Calculated properties

formula	space group	system	functional	remark	result
AlI₃* → AlI₂* + I* on Al/Co-terminated CoAl(110) with 3.3 preadsorbed PF₃ per nm²	-	surface cell area 0.91 nm²	r2SCAN+rVV10//rev-vdW-DF2	the same calculation in rev-vdW-DF2 missed its lab check on clean surfaces' barriers; the layer rearranges into a higher form than its reference, and a lower one may exist; the slab's lower magnetic state isn't used	TS energy vs. gas-phase reactant -2.46 eV; ΔEa,app (covered − clean), with gas-phase reference states 1.25 eV
amorphous SiOₓ (x = 1.5) containing one interstitial Rh atom	-	q = +1, mean over supercells	PBEsol on r2SCAN geometries	not checked against measurements; the glass is a bond-switching model; a lower path may be missing	barrier to diffuse 10 Å from its lowest-energy site 3.22 eV
Si	-	Au–O defect pair (Au_{Si}–Oᵢ), most stable geometry for each charge state	HSE	-	relaxation volume ΔV_rel of the 0 charge state 13.7 Å3; lower bound over defect orientations of the formation energy change per unit tensile biaxial strain in the (001) plane, defect charge 0 -165 meV/%; largest (most positive or least negative) strain derivative of the formation energy among defect orientations, (001) biaxial tension, q = 0 15 meV/%; lowest slope of formation energy vs. tensile strain among defect orientations, uniaxial stress along [110], charge 0 -142 meV/%; dE_f/dε for uniaxial stress ∥ [110] (ε > 0 in tension, q = 0, max. over orientations) 7 meV/%
cubic Sc₂O₃	Ia3̄	S interstitial, lowest-energy structure on the migration pathway	r²SCAN	a rival form or path lies close; not checked against measurements	ΔV_rel (q = +2, EF = EV) 15.8 Å3; charge-state +2 relaxation volume, Fermi level pinned to the conduction band edge 18.4 Å3
single germanium adatom on a bare TaC(100) surface	-	-	rev-vdW-DF2	the same calculation in r2SCAN+rVV10 missed its lab check on barriers	Ea for hopping along the fast-diffusion direction 0.529 eV
amorphous Si3N4 with 4.3 NH2 and 4.3 NH per nm²	-	reaction N-H* + SiH3(NiPr2) → N-SiH3* + HNiPr2 (first ligand exchange), 1.16 nm² supercell	RPBE//r2SCAN+rVV10	not checked against measurements; one patch of a glass that a learned potential made	adsorption energy E_ads of the reactant (negative = exothermic) 0.49 eV
amorphous In-Zn-O with In:Zn = 1:5	-	O atom (bonded to 1 In and 3 Zn; 2.95 Å from the defect) at an O vacancy holding two H (charge +2; as one H on metal and a hydroxyl; the missing O was bonded to 4 Zn; nearest metals Zn at 1.9 Å, Zn at 2.0 Å, Zn at 2.2 Å, Zn at 2.4 Å and Zn at 2.7 Å)	HSE06 on r2SCAN geometries	such values missed their lab check; a learned potential made the glass	C_Q (e²qQ/h) of ¹⁷O 3.06 MHz
HfZrO₄	Pc	N–Y defect pair (N_{O}–Y_{Hf}), polar orthorhombic phase, Hf and Zr in alternate (001) planes, charge 0, on the O site with 2 Zr at 2.04 to 2.16 Å and 1 Hf at 2.13 Å, atom: N with 1 O at 1.54 Å, 2 Zr at 2.14 to 2.15 Å, 1 Y at 2.40 Å and 1 Hf at 2.84 Å, part of the defect	r2SCAN ΔSCF	such values missed their lab check	N 1s binding energy minus that of nitrogen substituting for oxygen in charge state -1 2.42 eV; initial-state contribution to the N 1s core-level shift relative to substitutional N on the O site in charge state -1 2.14 eV; final-state contribution to the N 1s core-level shift relative to N on the O site in charge state -1 0.28 eV
Au at the Mo(110)/Ru(0001) coincidence interface	-	one solute atom per 1.05 nm², with Ru strained 3% and 0.9% to fit a 15:16 surface-cell match at 24.7° rotation	GGA-PBEsol	the same calculation in r2SCAN missed its lab check; an idealized interface, with no sites tried inside the Ru	Rice-Wang ΔW_sep per solute, solute retained on the cleaved Mo surface (< 0 embrittling) -0.82 eV
the reactant complex of the gas-phase insertion GaF3 + SiHCl → Ga(SiHClF)F2	-	singlet	r2SCAN-D4//ωB97X-D3(BJ)	not checked against measurements	enthalpy relative to the separated reactants at 298 K -150.9 kJ/mol
GaAs	-	As–vacancy defect pair (As_{Ga}–V_{Ga}), charge -2, spin 1/2, about Cs symmetry, nucleus: Ga with 4 As at 2.44 to 2.49 Å, 10.07 Å from the atom with the most spin	DD-PBE0 on HSE06 geometries	rough, as it's sensitive to the k-mesh; the isotropic part lacks core polarization	A_iso(⁶⁹Ga) 42.5 MHz; anisotropic part (A∥ − a_iso)/2 of the ⁶⁹Ga hyperfine interaction 1.99 MHz
Si–O bond cleavage in SiF₃-OSi(OH)₃ (a cluster model of SiO₂) by F⁻ in aqueous solution	-	extra explicit waters: 2, etchant: 1 M, mechanism: associative	r2SCAN-D4/SMD//B3LYP-D4	this method missed its lab check	Gibbs energy of activation at 25 °C taken as the largest increase from the reactants or any preceding minimum 38.4 kJ/mol; per-bond log10 TST rate (rate in s⁻¹) for 1 M etchant at T = 25 °C 6.1
alpha-Al₂O₃	-	Y–Zn defect pair (Y_{Al}–Zn_{Al}), charge +1, spin 1, about C1 symmetry, nucleus: Zn with 4 O at 1.87 to 2.05 Å, part of the defect, 2.51 Å from the atom with the most spin	r2SCAN on HSE06 geometries	the isotropic part lacks core polarization	⁶⁷Zn isotropic hyperfine interaction A_iso -12.4 MHz; b(⁶⁷Zn) (hyperfine convention A∥ = a + 2b) -1.64 MHz
bare In₀.₅Ga₀.₅As(110) surface	-	Si atom (bonded to 2 N and 2 C) of intact adsorbed SiMe2(NMe2)2, 0.69 nm⁻² coverage	PBEsol ΔSCF on r2SCAN+rVV10 geometries	not checked against measurements; the alloy is an ordered stand-in	Si 2p3/2 XPS peak shift in binding energy, referenced to the Si site bonded to 2 N and 2 C in SiMe2(NMe2)2 gas 0.22 eV
Ni₃Sn₄	C2/m	(001) surface orientation, in-plane transport direction orthogonal to [010], no grain boundaries, purely diffuse surface scattering	r2SCAN + a Boltzmann size-effect model	not checked against measurements; its bulk resistivity comes from a calculation that missed its lab check	295 K resistivity of a 5 nm-thick film 40.6 uOhm cm; 295 K resistivity of a 10 nm-thick film 30.3 uOhm cm; 295 K resistivity of a 20 nm-thick film 24.9 uOhm cm
gaseous SF5Br	-	name: bromopentafluorosulfur	binary-encounter-Bethe (BEB) theory on Hartree-Fock orbitals with an ωB97M-V threshold	this method missed its lab check	total electron ionization (EI) cross-section maximum 10.2 Å²